Within DFT (r2SCAN), dihafnium nitride (Hf2N) [I41/amd, No. 141] (remark: doubtful) is found to have a Drude plasma frequency for light polarized in the basal plane of 3.428 eV.

Within DFT (r2SCAN), MgZr2C [R-3m] (remark: doubtful) is found to have a Drude plasma frequency for light polarized in the basal plane of 3.412 eV.

Within DFT-PBEsol, ScLaAl2Si2 [P-3m1] (remark: doubtful) is found to have a Drude plasma frequency for light polarized in the basal plane of 2.995 eV.

Al4La [I4/mmm, No. 139] (using the Mg4La cell parameters) was studied in DFT-PBEsol (remark: doubtful), where its Drude plasma frequency for light polarized in the basal plane equals 5.024 eV and its unscreened plasma frequency along c equals 5.766 eV.

D1a WNi4 was studied in DFT (r2SCAN) (remark: doubtful), where its Drude plasma frequency for light polarized in the basal plane equals 2.878 eV.

Within DFT (r2SCAN), Ta3In [P4/mmm, No. 123] (remark: doubtful) is found to have a Drude plasma frequency for light polarized in the basal plane of 4.261 eV.

SrLa2InN [P4/mmm] was studied in DFT (r2SCAN) (remark: doubtful), where its Drude plasma frequency for light polarized in the basal plane equals 1.930 eV.

VZnGa2 [P4/mmm, No. 123] was studied in DFT-PBEsol, where its Drude plasma frequency for light polarized in the basal plane equals 4.497 eV, its unscreened plasma frequency along c equals 5.164 eV, its direction-averaged ρλ equals 10.27 10⁻¹⁶ Ω m², its ρλ figure of merit for basal-plane transport equals 11.88 10⁻¹⁶ Ω m², its c-axis resistivity–mean free path product equals 8.084 10⁻¹⁶ Ω m² and its νH equals 0.304.

TiGaAl [P4/nmm] (on the lattice of HfGaAl) was studied in DFT (r2SCAN) (remark: doubtful), where its Drude plasma frequency for light polarized in the basal plane equals 2.992 eV.